First-principles data

ordered Sn0.25Si0.75(110) (C2/m), 11.6 Å film, hydrogen-capped
functional: r²SCAN
electron affinity: 3.57 eV

molybdenum boride Mo3B (Cmcm)
functional: GGA-PBE
a: 3.144 Å
lattice parameter b: 9.217 Å
cell parameter along the c axis: 7.323 Å

O2 Si1 (Ima2), neutral Si vacancy (VSi), 48-atom cell, O-rich
functional: r²SCAN
ΔEf: 7.56 eV

WMoS4 (C2/m), sheet, 2 layers
functional: HSE06@PBE
electron affinity: 3.74 eV